Simulation summary

Task: estimate the HSE result for a V_O defect in the vicinity of the interface between a-Al$_2$O$_3$ and the (11-20) surface of ZnO (4.2 Å into the amorphous Al2O3 from interface 2, at a site bonded to 3 Al) (remark: one site in one model; one charge is only metastable; not converged with the cell's size; a lower structure may be missing; this method missed its lab check).
Answer: transition level above valence band of ZnO (+2/+1) 5.26 eV, transition level below conduction band of ZnO (+2/+1) -2.74 eV, transition level above valence band of amorphous Al2O3 (+2/+1) 5.59 eV, transition level below conduction band of amorphous Al2O3 (+2/+1) -0.15 eV, transition level above valence band of ZnO (+2/0) 3.94 eV and transition level below conduction band of ZnO (+2/0) -1.41 eV